| Formula | Case | Method | Remark | Result |
|---|---|---|---|---|
| wurtzite aluminum nitride | calcium replacing aluminum, charge 0, spin 1/2, about Cs symmetry, nucleus: Ca with 5 N at 2.18 to 2.91 Å, part of the defect, 2.22 Å from the atom with the most spin | HSE | the isotropic part lacks core polarization | principal ⁴³Ca hyperfine coupling smallest in magnitude -4.19 MHz; principal ⁴³Ca hyperfine coupling of middle magnitude -4.33 MHz; largest-magnitude principal value of the ⁴³Ca hyperfine tensor -29.2 MHz |
| gas-phase GaF3···SiCl4 adduct formed prior to ligand exchange to GaClF2 and SiCl3F | multiplicity: singlet | ωB97X-D3(BJ) | - | d(Ga–F) for the bond broken by the reaction 1.75 Å; Mayer bond order of the reaction's scissile Ga–F bond 0.97; d(Si–Cl) for the bond broken by the reaction 2.09 Å; Mayer bond order of the reaction's scissile Si–Cl bond 1.02; Ga-Cl bond distance (bond that forms during the reaction) 2.50 Å; Ga–Cl Mayer BO (bond made in the reaction) 0.32 |